Computed values

When rhombohedral AuAgCl6 (R-3, rhombohedral) (ε_biax = -1% in the (0001) plane) is calculated with r2SCAN, the total energy per atom referenced to zero strain is 0.339 meV atom⁻¹ and the ⟨σ∥⟩ (tension positive) is -0.230 GPa. We ran PBEsol on triclinic ordered HgIn0.5Al0.5I2 (P1, triclinic) (ε_biax = +2.25% in the (001) plane, all other strains zero) and found that its total energy per atom referenced to zero strain is 2.846 meV atom⁻¹ and its ⟨σ∥⟩ (tension positive) is 0.506 GPa. When tetragonal ordered Ta0.5Nb0.5CoSi (P-4m2, tetragonal) (ε_biax = -0.75% in the (001) plane) is calculated with PBEsol, the total energy per atom referenced to zero strain is 2.122 meV atom⁻¹ and the ⟨σ∥⟩ (tension positive) is -3.136 GPa. When CaGe4O9 (C2) (-1% biaxial strain in the (010) plane) is calculated with MACE-MPA-0 (machine-learned potential), the total energy per atom referenced to zero strain is 1.667 meV atom⁻¹ and the ⟨σ∥⟩ (tension positive) is -2.131 GPa. When rhombohedral BSe (R-3m, rhombohedral) (ε_biax = +2% in the (0001) plane, all other strains zero) is calculated with LDA, the total energy per atom referenced to zero strain is 10.82 meV atom⁻¹ and the ⟨σ∥⟩ (tension positive) is 5.341 GPa. We ran PBEsol on La7In (Fm-3m) (+4.5% uniaxial strain along [110], other dimensions held) (remark: doubtful) and found that its total energy per atom referenced to zero strain is 12.49 meV atom⁻¹. When rhombohedral ordered CdS0.5Se0.5 (R3m, rhombohedral) (ε_biax = +3% in the (0001) plane, all other strains zero) is calculated with r2SCAN, the total energy per atom referenced to zero strain is 16.91 meV atom⁻¹ and the ⟨σ∥⟩ (tension positive) is 3.383 GPa. When trigonal MgLaCuP2 (P3m1, trigonal) (ε_biax = -1.6% in the (11-20) plane) is calculated with LDA, the total energy per atom referenced to zero strain is 5.641 meV atom⁻¹ and the ⟨σ∥⟩ (tension positive) is -2.911 GPa.